DFT results

Calculations on an O vacancy holding one H in amorphous In-Ga-Sn oxide (In:Ga:Sn = 4:1:1) (mean over sites, Fermi level at the conduction band minimum, against ½O2 and ½H2) with HSE06 (relaxed in HSE06) (remark: a learned potential made the glass; not checked against measurements) yield a formation energy at charge +1 of 2.80 eV.